First-principles data

Task: estimate the r²SCAN+rVV10 result for Ge3 Rh2 Te3 [R-3].
Answer: magnetic moment per atom 0.00 Bohr magnetons per atom

Task: estimate the PBEsol with the coupling to phonons result for Bi4 In1 La2 [P-4m2].
Answer: Sommerfeld coefficient 6.15 mJ/(mol K²)